DFT results

RPBE at r2SCAN's lattice run on diamond cubic Si, Au-Li pair (Au_Si–Li_i), q = 0, C3v (remark: the ground state's spin is unsure) finished: mean Li–Si distance over 3 neighbors of the defect Li atom in a 64-site cell with one k-point = 2.462 angstrom